Calculated properties

Within r2SCAN ΔSCF on r2SCAN+rVV10 geometries, a C atom (bonded to 3 H and Si; one of 3 alike) of intact adsorbed SiMe3(OMe) on bare, unpassivated (101) surface of the anatase polymorph of TiO2 (θ = 0.86 nm⁻²) (remark: its lab check passed, but had no case like this) is found to have a BE(C 1s) relative to E_vac of the surface prior to adsorption (single-line experimental calibration) of 290.03 eV.

Within r2SCAN+rVV10, the reaction H2O(g) → OH* + H* (dissociative adsorption; OH goes to the Al atom and H to the Sb atom) at two bonded surface atoms (bare Al and bare Sb) on clean (110)-oriented AlSb surface (1.61 nm² surface cell) (remark: this method missed its lab check on barriers) is found to have an activation energy from the adsorbed state of 1.12 eV, an apparent activation energy (TS relative to the separated reactants) of -0.13 eV and a reverse reaction barrier of 0.83 eV.